DFT (r2SCAN) predicts that hexagonal Ti5Si3 (space group P6_3/mcm, #193) (structure type Mn5Si3, tensile axis ∥ [0001], other σij = 0) (remark: run without spin, though a magnetic state lies lower at the highest stress) has a minimum eigenvalue of the acoustic tensor at 5% tensile strain of 75.9 GPa and a minimum eigenvalue of the acoustic tensor at 7.5% tensile strain of 55.6 GPa.
DFT (r2SCAN) gives tetragonal NbP (space group I4_1md, #109) (structure type NbAs, tensile axis ∥ [001], other σij = 0) a minimum eigenvalue of the acoustic tensor at 27.5% tensile strain of 10.2 GPa.
DFT (r2SCAN) predicts that LiTaO3 (space group R3c) (LiNbO3-type structure, in biaxial tension in (0001), equal strains in the plane, free along its normal) has a stiffness of the softest long-wavelength acoustic mode at 4% biaxial strain of 68.3 GPa and a stiffness of the softest long-wavelength acoustic mode at 6% biaxial strain of 13.7 GPa.
DFT (r2SCAN) predicts that orthorhombic ZrO2 (space group Pca2_1, #29) (polar orthorhombic, shortest axis b and longest a, tensile loading along [001] with the other five stress components relaxed) has a minimum eigenvalue of the acoustic tensor at 7.5% tensile strain of 42.5 GPa.
r²SCAN+rVV10 gives trigonal SnS2 (space group P-3m1, #164) (1T, uniaxial stress, tensile along [2-1-10], other stress components fully relaxed) a minimum eigenvalue of the acoustic tensor at 15% tensile strain of 8.0 GPa.
DFT (r2SCAN) predicts that RuO2 (space group P42/mnm) (rutile-type structure, in tension along [001], other stresses relaxed) (remark: past the first instability in r2SCAN) has a minimum eigenvalue of the acoustic tensor at 15% tensile strain of 18.9 GPa and a minimum eigenvalue of the acoustic tensor at 17.5% tensile strain of 18.8 GPa.
DFT (r2SCAN) predicts that tetragonal NbAl3 (space group I4/mmm, #139) (D0₂₂, ideal tension in [101], relaxed transverse and shear stresses) has a minimum eigenvalue of the acoustic tensor at 15% tensile strain of 17.4 GPa.
DFT (r2SCAN) gives cubic RuSi (space group Pm-3m, #221) (under (001)[100] shear, all other stress components relaxed) a lowest Christoffel eigenvalue ρv² over all propagation directions at 10.5% shear strain of 68.2 GPa.
DFT (r2SCAN) predicts that cubic NbC (space group Fm-3m, #225) (under (110)[1-10] shear, all other stress components relaxed) (remark: past the first instability in r2SCAN) has a lowest Christoffel eigenvalue ρv² over all propagation directions at 10.5% shear strain of 131.9 GPa and a lowest Christoffel eigenvalue ρv² over all propagation directions at 17.5% shear strain of 53.4 GPa.
DFT (r2SCAN) predicts that hexagonal Pd2Si (space group P-62m, #189) (Fe2P-type phase, under pure shear stress on (11-20) along [0001]) has a lowest Christoffel eigenvalue ρv² over all propagation directions at 14% shear strain of 6.6 GPa.
DFT (r2SCAN) predicts that cubic PtAl2 (space group Fm-3m, #225) (fluorite type, negative pressure of −2 GPa, shear on (001) toward [110], other stresses free to relax, stress and strain taken from the dilated cell) has a lowest Christoffel eigenvalue ρv² over all propagation directions at 10.5% shear strain of 6.6 GPa.
DFT (r2SCAN) predicts that cubic BP (space group F-43m, #216) (under uniaxial tension along [110], all other stress components relaxed) has a minimum eigenvalue of the acoustic tensor at 15% tensile strain of 64.1 GPa and a minimum eigenvalue of the acoustic tensor at 20% tensile strain of 32.9 GPa.
DFT (r2SCAN) gives cubic CuPd (space group Pm-3m, #221) (under uniaxial tension along [111], all other stress components relaxed) (remark: past the first instability in r2SCAN) a minimum eigenvalue of the acoustic tensor at 10% tensile strain of 6.3 GPa and a minimum eigenvalue of the acoustic tensor at 15% tensile strain of -0.4 GPa.
DFT (r2SCAN) gives hexagonal TaN (space group P-62m, #189) (ε phase, shear on (11-20) toward [0001] with the other five stress components relaxed) a lowest Christoffel eigenvalue ρv² over all propagation directions at 17.5% shear strain of 7.4 GPa.
DFT (r2SCAN) predicts that cubic AlP (space group F-43m, #216) (under uniaxial tension along [111], all other stress components relaxed) has a minimum eigenvalue of the acoustic tensor at 15% tensile strain of 24.0 GPa.